compound  system  theory  remark  log10 of the net rate per site in s⁻¹, ignoring competing reactions (150 °C)  log10 of the net rate per site in s⁻¹, ignoring competing reactions (250 °C)  log10 of the net rate per site in s⁻¹, ignoring competing reactions (350 °C)
clean (0001) facet of Ru  reaction HfCl4 → HfCl3* + Cl* at a full inhibitor layer of butyltrihydroxysilane (bound by Si(nBu)(OH)3 → SiC4H11O3* + ½ H2; 5.1 per nm²), less one molecule per cell,, 1.57 nm² supercell, gas pressure 10 Pa  transition-state theory on optB88-vdW//r2SCAN+rVV10  not checked against measurements; from a constrained structure, not a true saddle; the rate leaves out the wait in a deeper state, so may be far too fast; the reference layer relaxed to a lower form; the top may be a constrained point on the way into the layer; with estimated vibrations  -5.3  -4.3  -3.7
amorphous HfO2 with 6.7×10¹⁴ OH/cm²  reaction [C2H3O2]* + HfCpCl3 → Cl* + [C2H3O2]Hf(C5H5)Cl2* (HfCpCl3 = trichloro(cyclopentadienyl)hafnium) at a full inhibitor layer of acetic acid (bound by AcOH + OH* → C2H3O2* + H2O; 6.7 per nm²), less one molecule per cell,, 1.19 nm² supercell, gas pressure 10 Pa  transition-state theory on r2SCAN+rVV10  not checked against measurements; an unconfirmed saddle; one patch of a glass that a learned potential made; other bonds change too; the product can fall back, so it assumes a further step that takes 1 s; with estimated vibrations  -10.8  -11.5  -12.1
wurtzite CoO(0001) with 5.7 bridging OH per nm² (a model of native cobalt oxide)  reaction O-H* + Ru(tmm)(CO)3 → O-Ru(CO)3(tmm·H)* (Ru(tmm)(CO)3 = tricarbonyl(trimethylenemethane)ruthenium) at a full inhibitor layer of butylphosphonic acid (bound by BuPO3H2 → PC4H10O3* + H*; 2.8 per nm²), 1.40 nm² supercell, gas pressure 10 Pa  transition-state theory on r2SCAN+rVV10  not checked against measurements; a higher saddle may lie on the way; a product has no bond to the surface, and might desorb; a surface atom is drawn up, over an unknown barrier; an unconfirmed saddle; other bonds change too; the product can fall back, so it assumes a further step that takes 1 s; the true top may be higher; with estimated vibrations  -10.9  -11.5  -11.8
clean (111) facet of Cu  reaction [C6H5FN]* + HfCl4 → Cl* + [C6H5FN]HfCl3 at a full inhibitor layer of FC6H4NH2 (bound by FC6H4NH2 → C6H5NF* + ½ H2; 5.4 per nm²), 1.48 nm² supercell, gas pressure 10 Pa  transition-state theory on r2SCAN+rVV10  not checked against measurements; a surface atom is drawn up, over an unknown barrier; no saddle was found; the products lie above the transition state; with estimated vibrations  -21.2  -16.1  -12.6